{"formula": "SrHOI", "sg": "P6₃mc", "case": "(112̄0) surface plane, t_film = 10.5 Å", "xc": "r²SCAN+D4", "ionization potential [eV]": 5.94}
{"formula": "Sc₆Ir₃RhCu₂", "sg": "Cm", "xc": "SOGGA", "remark": "doubtful: it includes the strain energy of another functional's geometry", "energy of mixing from Sc3Ir2Cu and Sc3Rh2Cu in the Cmmm structure [meV/atom]": -2.788}
{"formula": "Ru2PtAg", "sg": "R3m", "xc": "r2SCAN meta-GGA", "lattice constant a [Å]": 2.735, "lattice constant c [Å]": 27.56, "density [g/cm³]": 14.10, "mean distance to the nearest neighbour [Å]": 2.635, "shortest distance between two atoms [Å]": 2.536}
{"formula": "RbCuO₂", "sg": "C2/c", "case": "(100) surface plane, t_film = 15.9 Å", "xc": "r2SCAN meta-GGA", "surface energy [J/m²]": 0.53}
{"formula": "SrYAgSTe2", "sg": "Cmcm", "case": "neutral Ag-on-Y antisite, 36-atom cell, from the pure elements", "xc": "DFT-LDA", "remark": "doubtful: it includes the strain energy of another functional's geometry", "formation energy [eV]": 5.54}
{"formula": "Fe₂PtNi", "sg": "R3̄m", "case": "(101̄0) surface plane, t_film = 6.8 Å", "xc": "HSE06 hybrid DFT", "density of states within about 0.2 eV of the Fermi level [states/eV per atom]": 0.314, "spin polarisation near the Fermi level [%]": -22.09, "largest spin moment on one atom [μB]": 3.431}
{"formula": "Na₂ZrF₆", "sg": "P3̄1m", "case": "neutral native zirconium interstitial, vs. pure elements, 27 atoms/cell", "xc": "r²SCAN+D3(BJ)-ATM", "formation energy [eV]": 3.65}
{"formula": "SrPbSe₂", "sg": "P4/mmm", "case": "(110) surface plane, t_film = 12.3 Å", "xc": "vdW-DF3-opt2", "electron affinity [eV]": 3.15}
{"formula": "Co₆BSnPb", "sg": "F4̄3m", "xc": "r2SCAN meta-GGA", "net magnetic moment [μB per atom]": 1.01}
{"formula": "PtSbSe", "sg": "Pmn2₁", "xc": "GGA-PBEsol", "volume [Å³ per atom]": 22.1}
{"formula": "Ag₂TeI₆", "sg": "P3̄1m", "case": "2D sheet, layer number N = 1", "xc": "MGGAC", "electron affinity [eV]": 4.26}
{"formula": "ScTeSe", "sg": "Cmcm", "case": "(010) surface plane, t_film = 7.2 Å", "xc": "r2SCAN meta-GGA", "density of states within about 0.2 eV of the Fermi level [states/eV per atom]": 1.568}
{"formula": "CrRhPt₁₄", "sg": "P4/mmm", "case": "zinc at the platinum position (site 5 of 5), 1 in every 28 substituted", "xc": "PBEsol+DMFT", "largest lasting moment of a d shell in the paramagnet [μB]": 3.158, "largest instantaneous moment of a d shell [μB]": 3.490}
{"formula": "K₃TiTa₂O₉", "sg": "P3̄m1", "xc": "r²SCAN-L", "density of states within about 0.4 eV of the Fermi level [states/eV per atom]": 0.389}
{"formula": "Mo₃Co₃Al₂", "sg": "R32", "case": "(101̄0) surface plane, t_film = 8.0 Å", "xc": "r²SCAN+rVV10", "work function [eV]": 4.57}
{"formula": "Pt₃AuZn₄", "sg": "P4/mmm", "xc": "SevenNet-l3i5 (machine-learned potential)", "shear modulus (Hill average) [GPa]": 28.54, "Young's modulus (Hill average) [GPa]": 80.87, "elastic constant C11 [GPa]": 216.1, "elastic constant C12 [GPa]": 137.8, "elastic constant C13 [GPa]": 141.3, "elastic constant C33 [GPa]": 187.2}
{"formula": "ordered YGa₁.₅Al₁.₅", "sg": "R3̄m", "case": "(0001) surface plane, t_film = 9.3 Å", "xc": "MS0", "remark": "doubtful", "density of states within about 0.2 eV of the Fermi level [states/eV per atom]": 0.606}
{"formula": "ordered Sn₀.₈Ge₀.₂Se₂", "sg": "C2/m", "case": "2D sheet, layer number N = 1", "xc": "DFT-LDA", "electron affinity [eV]": 5.56}
{"formula": "K3SiTe3", "sg": "C2/m", "case": "As substituting for Si, 1 in 4", "xc": "HSE06 hybrid DFT", "calculated widest gap near the Fermi level [eV]": 1.136, "calculated gap between filled and empty levels [eV]": 0.000}
{"formula": "CoNb₃S₆", "sg": "P6₃22", "case": "antimony at the niobium position (site 1 of 2), 1 in every 12 substituted", "xc": "BEEF-vdW", "remark": "doubtful: a missing or small moment may come from starting with too little spin, or none", "density of states within about 0.4 eV of the Fermi level [states/eV per atom]": 0.539}
{"formula": "Cr₂GaN", "sg": "R3m", "xc": "GGA-PBEsol", "transverse speed of sound in a polycrystal [km/s]": 3.299, "elastic Debye temperature [K]": 498.8}
{"formula": "Nb₃Ir₅", "sg": "Amm2", "xc": "r2SCAN meta-GGA", "formation energy [eV per atom]": -0.58}
{"formula": "Cu9ZnGa2", "sg": "P4/mmm", "case": "neutral Cu vacancy (site 1 of 4), 48-atom cell, from the pure elements", "xc": "SOGGA", "remark": "doubtful: it includes the strain energy of another functional's geometry", "formation energy [eV]": 1.25}
{"formula": "B2 IrAl", "case": "cobalt at the aluminum position, 1 in every 16 substituted", "xc": "GGA-PBEsol", "density of states within about 0.4 eV of the Fermi level [states/eV per atom]": 0.330, "spin polarisation near the Fermi level [%]": -28.75, "net spin moment of the cell [μB]": 2.478, "largest spin moment on one atom [μB]": 1.669}